Calculated properties

Crystal	Symmetry	Case	Method	Remark	Result
BaSiS3	C2/m	-	hybrid DFT (HSE06)	-	theoretical density 3.394 g/cm3; average nearest-neighbor distance 2.324 Å; lattice constant a 11.10 Å; lattice parameter b 8.973 Å; lattice constant c 5.147 Å; lattice angle β of the conventional cell 93.30 °
monoclinic Ba3SrAg4Se6	Cm, monoclinic	-1.5% biaxial strain in the (100) plane, other dimensions held	hybrid DFT (HSE06)	-	calculated energy gap 2.03 eV
cubic ScZr3C	Pm-3m, cubic	-	DFT (r2SCAN)	-	formation enthalpy -0.35 eV per atom
ZrNi2Cu	I4/mmm	-	DFT (LDA)	-	density of electronic states g(E) within roughly 0.2 eV on either side of the Fermi level 0.400 states/eV per atom; average Fermi velocity 4.542 10⁵ m/s
orthorhombic YHfAg4	Cmmm, orthorhombic	-	SCAN	-	V/N 19.3 Å^3/atom
ScZr3Sn2	P-4m2	-	MACE-MPA-0 (machine-learned potential)	-	C44 34.65 GPa; Poisson's ratio from the Hill-averaged bulk and shear moduli 0.327; longitudinal sound velocity v_l (polycrystalline) 4.379 km s⁻¹; speed of sound (shear waves, polycrystal) 2.223 km s⁻¹; θ_D from elastic constants 260.8 K
orthorhombic NiAgAl	Cmcm, orthorhombic	-	PET-OMat-S (machine-learned potential)	doubtful: this method may have relaxed the cell to another structure than the given one	lowest Γ-point phonon frequency excluding acoustic modes (imaginary reported as negative) 77.19 cm^-1
orthorhombic TaAu	Cmmm, orthorhombic	-	OFR2	-	V/N 17.1 Å^3/atom
hexagonal SrPd2In	P63/mmc, hexagonal	-	HSEsol	-	bulk modulus 53 GPa
tetragonal Al2B3N5	I-4m2, tetragonal	-	DFT-PBEsol	-	calculated energy gap 2.35 eV
RbKMg2Sb2	P4mm	-	MS2	doubtful: it includes the strain energy of another functional's geometry	formation enthalpy -0.61 eV per atom
Ba2RuRhSi2	P-4m2	-	DFT (r2SCAN)	doubtful: it relaxed to a cell whose proportions differ from the given one's by over 8%	density of electronic states g(E) within roughly 0.2 eV on either side of the Fermi level 0.766 states/eV per atom; isotropic shear modulus μ (Hill approximation) 18.28 GPa; Young's modulus (Voigt–Reuss–Hill average) 45.09 GPa; C11 116.5 GPa; C12 34.20 GPa; C13 8.56 GPa